Computed values

the reaction SiI3* → SiI2* + I* on Ni/Si-terminated NiSi(010) (axes b < a < c)
functional: optB88-vdW//rev-vdW-DF2
remark: the same calculation in rev-vdW-DF2 missed its lab check; an adsorbate has partly split
activation barrier from the adsorbed reactant: 0.14 eV

reaction Ru(Me-amd)2(CO)2* → Ru(Me-amd)(CO)2* + Me-amd* on Al-terminated RuAl(100) precovered with 2.5 CH3 per nm², 1.61 nm² cell, Me-amd: N,N'-dimethylacetamidinate
functional: rev-vdW-DF2
remark: this method missed its lab check on clean surfaces' barriers; the barrier may be far too high, as the path may not begin at the reactant's lowest pose; DFT didn't follow the whole path
activation barrier from the adsorbed reactant: 0.87 eV

Al(CH<sub>3</sub>)<sub>2</sub>Cl* → Al(CH<sub>3</sub>)Cl* + CH<sub>3</sub>* on the Al/Co-terminated CoAl(110) surface with 14.3 preadsorbed Al atoms/nm², A = 0.91 nm²
functional: RPBE//rev-vdW-DF2
remark: it may split as it lands
activation barrier from the adsorbed reactant: 0.03 eV

elementary step SiH<sub>3</sub>Cl* → SiH<sub>3</sub>* + Cl* on CoSi<sub>2</sub>(111) (Si termination) with 1,4-diisopropyl-1,4-diazabutadiene pre-adsorbed at 0.7 per nm², 1.49 nm² cell, iPr-dad: 1,4-diisopropyl-1,4-diazabutadiene
functional: r2SCAN+rVV10//rev-vdW-DF2
remark: the same calculation in rev-vdW-DF2 missed its lab check on clean surfaces' barriers
activation barrier from the adsorbed reactant: 0.88 eV
reverse activation barrier from the separately adsorbed products: 1.92 eV
energy of the transition state relative to the gas-phase reactant: 0.49 eV

reaction Ta(NH2)Cp(CO)3* → TaCp(CO)3* + NH2* on N-terminated ε-TaN(10-11)
functional: RPBE//rev-vdW-DF2
remark: the top lies below the separated reactants or products
activation barrier from the adsorbed reactant: -0.02 eV

reaction Ru(PhEt)(chd)* → Ru(cyclo[CH2CHCHCHCHCH])(PhEt)* + H* on Ru(10-15) precovered with 5.9 O per nm², 1.69 nm² cell, PhEt: ethylbenzene, chd: 1,3-cyclohexadiene
functional: r2SCAN+rVV10//rev-vdW-DF2
remark: the same calculation in rev-vdW-DF2 missed its lab check on clean surfaces' barriers; a bond is so stretched that an adsorbate may be little more than its pieces; the layer rearranges into a higher form than its reference, and a lower one may exist; the search may have missed a lower arrangement of the layer
activation barrier from the adsorbed reactant: 0.28 eV

Rh(hfac)(CO)<sub>2</sub>* → Rh(CF<sub>3</sub>C(O)CC(CF<sub>3</sub>)O)(CO)<sub>2</sub>* + H* on Rh(211) with 5.6 CH<sub>3</sub> nm⁻² preadsorbed, 1.78 nm² cell, hfac: hexafluoroacetylacetonate
functional: optB88-vdW//rev-vdW-DF2
remark: the same calculation in rev-vdW-DF2 missed its lab check on clean surfaces' barriers
activation barrier from the adsorbed reactant: 1.09 eV
energy of the transition state relative to the gas-phase reactant: -0.74 eV
energy of the transition state less that on the clean surface, both relative to the gas: 1.83 eV

reaction cyclo[CH(SiI<sub>2</sub>)CHCHCHCH]* → cyclo[CH(SiI)CHCHCHCH]* + I* on Si-terminated HfSi(210) (axes b < c < a)
functional: r2SCAN+rVV10//rev-vdW-DF2
remark: the same calculation in rev-vdW-DF2 missed its lab check
activation barrier from the adsorbed reactant: 0.02 eV

the reaction Si3H8* → SiH3SiH2* + SiH3* on Si-terminated TaSi2(10-12) precovered with 3.9 N(CH3)2 per nm², 1.53 nm² cell
functional: optB88-vdW//rev-vdW-DF2
remark: the same calculation in rev-vdW-DF2 missed its lab check on clean surfaces' barriers; an adsorbed state may be short-lived; it may split as it lands; the surface itself rearranges; the layer rearranges into a higher form than its reference, and a lower one may exist; only an estimate, as no saddle converged
activation barrier from the adsorbed reactant: 1.50 eV

reaction Ir(C2H4)2(acac)* → Ir(CH3C(O)CC(CH3)O)(C2H4)2* + H* on Ir(211) precovered with 1.6 acac per nm², 1.82 nm² cell, acac: acetylacetonate
functional: rev-vdW-DF2
remark: this method missed its lab check on clean surfaces' barriers; the layer has a lower arrangement that the search missed; the layer rearranges into a higher form than its reference, and a lower one may exist; the search may have missed a lower arrangement of the layer
activation barrier from the adsorbed reactant: 0.90 eV
energy of the transition state relative to the gas-phase reactant: -1.42 eV
energy of the transition state less that on the clean surface, both relative to the gas: 0.95 eV

the reaction SiCl* → Cl* + Si* on Si-terminated tetragonal WSi2(112) precovered with 12.1 O per nm², 1.24 nm² cell
functional: RPBE//rev-vdW-DF2
remark: the surface itself rearranges; the layer rearranges into a higher form than its reference, and a lower one may exist; an adsorbed state may be short-lived; the barrier may be far too high, as the path may not begin at the reactant's lowest pose; the saddle has no imaginary mode on a rigid slab; may include a further rebuilding of the surface
activation barrier from the adsorbed reactant: 0.64 eV

formation of Hf(N(CH<sub>3</sub>)<sub>2</sub>)* and (Cp)* from Hf(N(CH<sub>3</sub>)<sub>2</sub>)(Cp)* on HfN(100) with a terminating layer of Hf and N atoms
functional: r2SCAN+rVV10//rev-vdW-DF2
remark: the same calculation in rev-vdW-DF2 missed its lab check; close to its periodic image, so may depend on the cell's size
activation barrier from the adsorbed reactant: 2.04 eV

reaction SiI<sub>2</sub>OC(CH<sub>3</sub>)(CHC(CH<sub>3</sub>)(O))* → acac* + SiI<sub>2</sub>* on Sc/Si-terminated ScSi(010) (axes c < a < b), acac: acetylacetonate
functional: r2SCAN+rVV10//rev-vdW-DF2
remark: the same calculation in rev-vdW-DF2 missed its lab check; only an estimate, as no saddle converged; a reactant or product has no intact minimum; further bonds break past the saddle
activation barrier from the adsorbed reactant: 0.39 eV

reaction Ti(N(CH3)2)3Cp(NH)* → Ti(N(CH3)2)3(Cp)* + NH* on N/Ti-terminated TiN(100)
functional: r2SCAN+rVV10//rev-vdW-DF2
remark: the same calculation in rev-vdW-DF2 missed its lab check; a much lower path may exist
activation barrier from the adsorbed reactant: 2.19 eV

reaction SiH2Cl2* → SiH2Cl* + Cl* on Si-terminated IrSi(011) (axes b < a < c) precovered with 2.5 CH2CHCH2 per nm², A = 1.57 nm²
functional: r2SCAN+rVV10//rev-vdW-DF2
remark: the same calculation in rev-vdW-DF2 missed its lab check on clean surfaces' barriers; DFT didn't follow the whole path
activation barrier from the adsorbed reactant: 0.38 eV
reverse activation barrier from the separately adsorbed products: 2.04 eV
energy of the transition state relative to the gas-phase reactant: -0.01 eV

breakup of surface-bound CH<sub>3</sub>OH into adsorbed CH<sub>3</sub> and OH fragments on the (110) face of molybdenum already carrying 2.9 (CH<sub>3</sub>)<sub>3</sub>CN per square nanometer, A = 1.75 nm²
functional: rev-vdW-DF2
remark: this method missed its lab check on clean surfaces' barriers; a structure isn't fully relaxed; a lower path, on which other bonds change too, may exist
activation barrier from the adsorbed reactant: 1.20 eV
reverse activation barrier from the separately adsorbed products: 3.31 eV
energy of the transition state relative to the gas-phase reactant: 0.72 eV

reaction Ni(tmeda)Cl2* → Ni(CH3N(CH3)CH2CHN(CH3)CH3)Cl2* + H* on Al/Ni-terminated NiAl(110) precovered with 21.9 Ni per nm², 1.64 nm² cell, tmeda: tetramethylethylenediamine
functional: r2SCAN+rVV10//rev-vdW-DF2
remark: the same calculation in rev-vdW-DF2 missed its lab check on clean surfaces' barriers; may include the slab's own magnetism; the program warned about an electronic state; an adsorbed state may be short-lived; the barrier may be too low, as DFT didn't follow the whole path; may be bound too weakly, as this method favours another spin
activation barrier from the adsorbed reactant: 1.20 eV

surface step CHCC* → CH* + C2* on aluminum/copper-terminated θ-CuAl<sub>2</sub>(101)
functional: rev-vdW-DF2
remark: this method missed its lab check; the surface itself rearranges
activation barrier from the adsorbed reactant: 1.42 eV

*N(CH<sub>3</sub>)<sub>2</sub> → *CH<sub>3</sub>NCH<sub>2</sub> + *H on Mo<sub>5</sub>Si<sub>3</sub>(110) (Si-terminated)
functional: RPBE//rev-vdW-DF2
activation barrier from the adsorbed reactant: 1.40 eV

the reaction Si2Cl6* → SiCl2SiCl3* + Cl* on Co/Si-terminated CoSi(100) precovered with 2.6 Me-amd per nm², 1.56 nm² cell, Me-amd: N,N'-dimethylacetamidinate
functional: optB88-vdW//rev-vdW-DF2
remark: the same calculation in rev-vdW-DF2 missed its lab check on clean surfaces' barriers; the saddle has no imaginary mode on a rigid slab
activation barrier from the adsorbed reactant: 0.08 eV
energy of the transition state relative to the gas-phase reactant: -1.41 eV

decomposition of surface-bound CH<sub>3</sub>CHCH<sub>2</sub>N(CH<sub>3</sub>)CH<sub>3</sub> to surface-bound CH<sub>3</sub>CHCH<sub>2</sub> and N(CH<sub>3</sub>)<sub>2</sub> on aluminum-terminated Ni<sub>2</sub>Al<sub>3</sub>(10-11)
functional: r2SCAN+rVV10//rev-vdW-DF2
remark: the same calculation in rev-vdW-DF2 missed its lab check
activation barrier from the adsorbed reactant: 1.29 eV

the reaction CH2N* → HCN* + H* on Si-terminated Mo3Si(110) precovered with 17.7 Si per nm², 1.35 nm² cell
functional: r2SCAN+rVV10//rev-vdW-DF2
remark: the same calculation in rev-vdW-DF2 missed its lab check on clean surfaces' barriers; the surface itself rearranges; the layer rearranges into a higher form than its reference, and a lower one may exist; the search may have missed a lower arrangement of the layer
activation barrier from the adsorbed reactant: 1.44 eV

reaction Cu(hfac)2* → Cu(CF3C(O)CC(CF3)O)(hfac)* + H* on Al/Cu-terminated η2-CuAl(001) (axes b < c < a), hfac: hexafluoroacetylacetonate
functional: rev-vdW-DF2
remark: this method missed its lab check; it probably has a faster way to split; only an estimate, as no saddle converged; further bonds break past the saddle
activation barrier from the adsorbed reactant: 1.07 eV
energy of the transition state relative to the gas-phase reactant: -4.17 eV

surface reaction CH<sub>4</sub>_ads → CH<sub>3</sub>_ads + H_ads on tetragonal MoSi<sub>2</sub>(110) terminated by both Mo and Si atoms
functional: rev-vdW-DF2
remark: this method missed its lab check
activation barrier from the adsorbed reactant: 0.91 eV
energy of the transition state relative to the gas-phase reactant: 0.67 eV